Computed values

Crystal, Case, Method, Remark, Mixing energy relative to isostructural MoTe2 and MoSe2 sheets [meV/atom]
Mo3Te2Se4, 2D form, PET-OMat-S (machine-learned potential), doubtful: the cell and its end members may not have kept one structure, 5.778
Mo2TeSe3, sheet, DFT-PBE, doubtful: it includes the strain energy of another functional's geometry, -19.31